DFT results

| Crystal | Functional | Calculated E$_{g}$ [eV] |
|---|---|---|
| olivine-type Mn$_{2}$Se$_{4}$Si | HSE06 hybrid DFT | 1.87 |